DFT results

* MgZnHf2O6 (R3): PW91 (remark: doubtful: it includes the strain energy of another functional's geometry) ΔHf -2.9 eV atom⁻¹
* TaMoN2 (P-6m2), neutral V_Mo defect, calculated in a cell of 36 atoms: LDA electronic density of states near the Fermi level (within about 0.4 eV) 0.211 states/eV per atom